Calculated properties

Crystal	Symmetry	Case	Theory	Remark	Result
beta-Al2TiO5	Cmcm	Ti 2p, reference: titanium, in space group 194	r2SCAN	-	binding energy from the valence band top 455.53 eV; binding energy shift 1.73 eV; initial state part of the shift -0.40 eV; screening part of the shift 2.13 eV
RbBiTe2	R-3m	-	r2SCAN+rVV10	-	mean on site force constant (Rb) 29 N/m; mean on site force constant (Bi) 68 N/m; mean on site force constant (Te) 62 N/m
Ti5Ge4	Pnma	at 300 kelvin	r2SCAN	metallic, and in good metals electrons carry most of the heat; the lattice part leaves out scattering by electrons, so may be too high	electronic thermal conductivity by Wiedemann Franz at 300 K (PBEsol) 6.9 W/(m K); lattice thermal conductivity (a) 5.5 W/(m K); lattice thermal conductivity (b) 4.8 W/(m K); lattice thermal conductivity (c) 5.5 W/(m K)
Nb2SnC MAX phase	P63/mmc	-	PBEsol with spin–orbit coupling	-	plasma energy 5.5 eV; root mean square Fermi speed 0.65 ×10⁶ m/s; states of both spins at Fermi level 0.42 per eV per atom; electron phonon coupling lambda 0.40; transport electron phonon coupling 0.43; phonon energy below which half of the transport coupling lies 22 meV
BiIn2Te4	P4/nnc	-	HSE06 with spin–orbit coupling	-	undoped conductivity over relaxation time (600 K) 0.00015 ×10¹⁸ per Ω m s; undoped conductivity over relaxation time (900 K) 0.0085 ×10¹⁸ per Ω m s
MgNiCoF6	P-31c	-	r2SCAN+U	-	highest phonon frequency 563 cm-1; highest longitudinal phonon frequency at gamma 563 cm-1; mean phonon frequency 298 cm-1; Debye temperature of the mean phonon frequency 571 K; widest phonon gap 0 cm-1; zero point energy 55.4 meV/atom
Na3BiO3	I-43m	-	r2SCAN	-	static dielectric constant 6.7
SrPtSi	P213	holes	HSE06 with spin–orbit coupling	-	Seebeck coefficient at 300 K (doping 1e+18 per cm³) 6 μV/K; Seebeck coefficient at 300 K (doping 1e+19 per cm³) 6 μV/K; Seebeck coefficient at 300 K (doping 1e+20 per cm³) 6 μV/K; Seebeck coefficient at 300 K (doping 1e+21 per cm³) 7 μV/K
Bi13O20	I23	-	r2SCAN and HSE06	-	largest longitudinal e 0.95 C/m²; largest longitudinal d 18.5 pC/N; largest shear d 32.1 pC/N; size of hydrostatic d 0.0 pC/N; largest longitudinal g 33.6 mV m/N; largest thickness coupling k2 1.8 %
Ba2MnS3	Pnma	-	r2SCAN+rVV10	-	mean phonon frequency (Ba) 92 cm-1; mean phonon frequency (Mn) 170 cm-1; mean phonon frequency (S) 206 cm-1
PBr7	Pnma	-	r2SCAN+rVV10	-	mean phonon frequency (P) 402 cm-1; mean phonon frequency (Br) 101 cm-1
Bi3Se4Br	C2/m	at 600 kelvin	r2SCAN+rVV10	-	median speed (heat carriers along the best direction) 0.95 km/s; median lifetime (heat carriers along the best direction) 3.4 ps
SrNb4O11	P6322	electrons	HSE06 with spin–orbit coupling	-	highest power factor over relaxation time (300 K) 15 ×10¹⁰ W/(m K² s); highest power factor over relaxation time (600 K) 25 ×10¹⁰ W/(m K² s); highest power factor over relaxation time (900 K) 29 ×10¹⁰ W/(m K² s)
Ca6Sb2AsP	P21/c	-	HSE06	-	electronic permittivity 7.61; refractive index 2.76; birefringence 0.050; reflectance below the gap 0.219; electronic polarisability 50.8 Å³ per formula unit
BaMg2FeH8	P-3m1	-	r2SCAN	-	electron Frohlich coupling 2.22; electron polaron binding 137 meV; electron polaron mass 1.2 m_e; hole Frohlich coupling 6.33; mean longitudinal polar phonon 60 meV
PtGe2Te2S2	C2/m	at 300 kelvin	r2SCAN+rVV10	-	frequency below which heat is carried (50%) 43 cm-1; frequency below which heat is carried (90%) 116 cm-1
BaSF	C2/m	-	HSE06	-	electronic permittivity 3.46; refractive index 1.86; birefringence 0.115; reflectance below the gap 0.090; electronic polarisability 7.36 Å³ per formula unit
K2TiS3	C2/c	-	r2SCAN+rVV10 and r2SCAN	-	electron Frohlich coupling 2.96; electron polaron binding 99 meV; electron polaron mass 2.6 m_e; hole Frohlich coupling 2.81; hole polaron binding 91 meV; hole polaron mass 2.1 m_e
Zn2In2S5	P63mc	at 300 kelvin	r2SCAN+rVV10	-	median speed (heat carriers along the best direction) 1.8 km/s; median lifetime (heat carriers along the best direction) 11 ps
Ta3W(PO4)6	R3	-	r2SCAN+U	-	rms displacement along one axis at 0 K (Ta) 0.027 Å; rms displacement along one axis at 0 K (W) 0.029 Å; rms displacement along one axis at 0 K (P) 0.039 Å; rms displacement along one axis at 0 K (O) 0.061 Å
MnSi(BO3)2	R-3	at 600 kelvin	r2SCAN+U	-	median free path (heat carriers) 12 nm; median speed (heat carriers) 4.6 km/s; median lifetime (heat carriers) 2.6 ps
GaO	Imm2	at 300 kelvin	r2SCAN	-	frequency below which heat is carried (50%) 74 cm-1; frequency below which heat is carried (90%) 167 cm-1
Sn2B2O5	P1	-	r2SCAN	-	strongest Raman line 201 cm-1; strongest Raman line percent of area 8; strongest Raman line efficiency 110 ×10⁻⁹ per cm per sr; total Raman efficiency 1400 ×10⁻⁹ per cm per sr; mean electronic permittivity 4.29
wurtz-kesterite Ag2CdSnS4	-	-	r2SCAN+rVV10 and r2SCAN	-	elastic constant (C11) 91.8 GPa; elastic constant (C12) 49.3 GPa; elastic constant (C13) 46.6 GPa; elastic constant (C22) 75.9 GPa; elastic constant (C23) 51.4 GPa; elastic constant (C33) 73.8 GPa